Simulation summary

TiC in Fm$\bar{3}$m, cubic, B trapped at a vacancy of C, B next to 6 Ti, including the vacancy's formation, B taken from α-rhombohedral B, removed C referred to the pure element by RPBE on rescaled r²SCAN geometries (remark: not checked against measurements) => E$_{sol}$ (no ZPE) 1.13 eV
M-phase (P21/c) ZrO$_2$ (100) film with 6 layers of metal ions and vacuum on both sides, with 2 HF taken up on each face per 28 Å² cell by HSE06 on r²SCAN+rVV10 geometries (remark: not checked against measurements) => surface energy σ (mean of both faces, relative to the crystal and free HF at 0 K) -0.72 J/m², energy above the monoclinic bulk (space group P21/c), with HF referenced to the free molecule at 0 K -207.1 meV per cation, ΔE per adsorbed HF with respect to the clean film (negative when adsorption is favored) -2.025 eV